Simulation summary

Compound	System	Functional	a$_{iso}$(¹¹B) [MHz]	¹¹B anisotropic hyperfine constant b (A∥ = a + 2b) [MHz]	Nuclear quadrupole coupling constant of ¹¹B [MHz]	net spin within the atom's Voronoi cell [electrons]
c-BN	Ni$_\text{B}$ center, charge -1, spin 1, about Cs symmetry, nucleus: B with 4 N at 1.50 to 1.58 Å, 2.64 Å from the atom with the most spin, mean of 2 alike	PBEsol on HSE06 geometries	-2.40	1.06	-0.60	-0.001